Computed values

With r²SCAN, we obtain for an O atom (bonded to 1 Ga and 3 Zn at 1.90 to 2.05 Å) in Ga-Zn-O in the amorphous phase (Ga:Zn at. ratio 1:5) (defect-free, melt-quenched sample 5) (remark: such values missed their lab check; a learned potential made the glass) a ¹⁷O NMR quadrupolar coupling parameter C_Q of -1.65 MHz and a η (EFG) of 0.41.
Calculations on an O atom (bonded to 3 In and 1 Zn; 2.80 Å from the defect) at an O vacancy (charge +2; the missing O was bonded to 3 In; nearest metals In at 2.3 Å, In at 2.3 Å, In at 2.4 Å, Zn at 3.1 Å and In at 3.6 Å) in In-Zn-O in the amorphous phase (In:Zn at. ratio 2:1) with HSE06 on r²SCAN geometries (remark: such values missed their lab check; a learned potential made the glass) yield a ¹⁷O NMR quadrupolar coupling parameter C_Q of 2.87 MHz.
With HSE06 on r²SCAN geometries, we obtain for an O atom (of a hydroxyl; neighbours Ga at 1.90 Å (which has 3 O), Zn at 1.95 Å (4 O); H at 0.988 Å; 0.99 Å from the defect) at interstitial H (charge -1; as a hydroxyl; nearest metals Ga at 2.3 Å, Zn at 2.5 Å, Ga at 2.7 Å, Zn at 2.8 Å and Ga at 2.9 Å) in Ga-Zn-O in the amorphous phase (Ga:Zn at. ratio 2:1) (remark: such values missed their lab check; a learned potential made the glass; metals trap two of the electrons) a ¹⁷O NMR quadrupolar coupling parameter C_Q of 6.04 MHz and a η (EFG) of 0.67.
Calculations on an O atom (bonded to 1 In, 1 Ga and 1 Zn; 3.64 Å from the defect) at an O vacancy (charge 0; the missing O was bonded to 2 In, 1 Ga and 1 Zn; nearest metals In at 1.9 Å, Ga at 2.2 Å, Zn at 2.4 Å, In at 2.8 Å and Ga at 3.5 Å) in a-In–Ga–Zn–O with cation ratio In:Ga:Zn = 2:3:1 with HSE06 on r²SCAN geometries (remark: such values missed their lab check; a learned potential made the glass) yield a ¹⁷O NMR quadrupolar coupling parameter C_Q of 3.71 MHz.
With r²SCAN, we obtain for an O atom (bonded to 3 Ga; 2.48 Å from the defect) at an O vacancy (charge +2; the missing O was bonded to 4 Ga; nearest metals Ga at 2.1 Å, Ga at 2.1 Å, Ga at 2.3 Å, Ga at 2.4 Å and Ga at 3.1 Å) in amorphous Ga₂O₃ (remark: such values missed their lab check; a learned potential made the glass) a ¹⁷O NMR quadrupolar coupling parameter C_Q of 6.90 MHz and a η (EFG) of 0.16.
With HSE06 on r²SCAN geometries, we obtain for an O atom (bonded to 1 In, 1 Ga and 1 Zn at 1.90 to 2.10 Å) in a-In–Ga–Zn–O with cation ratio In:Ga:Zn = 1:4:1 (defect-free, melt-quenched sample 8) (remark: such values missed their lab check; a learned potential made the glass) a ¹⁷O NMR quadrupolar coupling parameter C_Q of 5.45 MHz.
Calculations on an O atom (bonded to 2 In and 2 Zn; 3.32 Å from the defect) at an O vacancy holding one H (charge +1; as H on metal; the missing O was bonded to 4 Zn; nearest metals Zn at 1.9 Å, Zn at 2.0 Å, Zn at 2.2 Å, Zn at 2.3 Å and Zn at 2.7 Å) in In-Zn-O in the amorphous phase (In:Zn at. ratio 1:5) with HSE06 on r²SCAN geometries (remark: such values missed their lab check; a learned potential made the glass) yield a ¹⁷O NMR quadrupolar coupling parameter C_Q of -2.71 MHz.
Calculations on an O atom (bonded to 1 In and 2 Ga; to 1 In and 3 Ga without the defect; 2.82 Å from the defect) at interstitial H (charge -1; as a hydroxyl; nearest metals Ga at 2.4 Å, Ga at 2.5 Å, Ga at 2.8 Å, In at 2.9 Å and In at 3.2 Å) in In-Ga-O in the amorphous phase (In:Ga at. ratio 1:2) with HSE06 on r²SCAN geometries (remark: such values missed their lab check; a learned potential made the glass; metals trap two of the electrons, and in HSE06 such forms are almost never as stable as charge +1; includes a lasting rearrangement of the glass) yield a ¹⁷O NMR quadrupolar coupling parameter C_Q of 4.23 MHz.